First-principles data

ordered KTa0.5Nb0.5O3 (space group #38) / DFT (PBEsol) / calculated largest energy gap near the Fermi level: 1.808 eV / calculated energy of the lowest unoccupied state relative to the highest occupied state: 1.808 eV; vs experimental value: KTa0.5Nb0.5O3 (alloy): band gap = 3.6 eV